First-principles data

Within DFT-PBEsol, Ba3Pd4Au4 (space group I-42m) is found to have a cell parameter a of 8.126 Å and a lattice parameter c of 8.126 Å.

A 2D form of 2H-SnS2 (5 layers) was studied in rev-vdW-DF2, where its electron effective mass m* equals 0.39 m_e.

the ZrSnS4(100) surface (space group P21) (6.2 Å film) was studied in r2SCAN+D3(BJ)-ATM, where its electron affinity (EA) equals 5.09 eV.

A neutral vacancy on the silver sublattice (VAg) (site 1 of 2) in Ag4Zn3 (space group I4/mmm) (35-atom cell, Zn-rich) was studied in vdW-DF2 (remark: doubtful: it includes the strain energy of another functional's geometry), where its defect formation enthalpy ΔHf equals -0.63 eV.

Ag5PO4Se (space group P4/nmm) was studied in DFT-HSE06, where its calculated maximum gap around the Fermi energy equals 1.382 eV and its calculated HOMO-LUMO gap equals 1.382 eV.

Within SevenNet-0 (machine-learned potential), Sr2LaLuF10 (space group C2) is found to have a highest zone-center phonon frequency of the computed cell of 422.9 cm-1.

The (100) surface of VRuNiGa (space group I-4m2) (7.6 Å film) was studied in mBEEF, where its work function Φ equals 4.75 eV.

Within PET-OMAD-S (machine-learned potential), a neutral sulfur antisite on the platinum site (SPt) in PtSTe (space group P21/m) (24-atom cell, from the pure elements) is found to have a defect formation enthalpy ΔHf of 1.78 eV.

Hf2Zr2C3 (space group P-1) was studied in MS-B86bl, where its N(E) within ~0.2 eV of EF equals 0.327 states/eV per atom.

A 2D form of Ag2TcBr6 (space group R-3) (1 layer) was studied in MS-B86bl, where its work function Φ equals 5.69 eV.

Within PET-MAD-S 1.6 (machine-learned potential), a neutral lanthanum self-interstitial (La(i)) in La2Cu6P3 (space group P31m) (33-atom cell, from the pure elements) is found to have a defect formation enthalpy ΔHf of 3.85 eV.

NaLiC2N2 (space group Pmc21) was studied in DFT-HSE06, where its calculated band gap Eg equals 7.45 eV.